DFT results

Calculations on Y on Al's site next to a vacancy of O in alpha-Al2O3 (R-3c) (net spin 0 μB at charge +2 and 1 μB at charge +1, in a metastable form at charge +1) with HISS yield a mass-weighted displacement ΔQ between charge states +2 and +1 of 1.69 amu^½ Å and a max. atomic displacement, +2/+1 of 0.21 Å.

Calculations on B on Si's site next to interstitial Si in diamond cubic Si (Fd-3m) (net spin 1 μB at charge 0 and 0 μB at charge -1) with HSE06 (remark: one charge is never the lowest (negative U)) yield a mass-weighted displacement ΔQ between charge states 0 and -1 of 2.18 amu^½ Å and a max. atomic displacement, 0/-1 of 0.26 Å.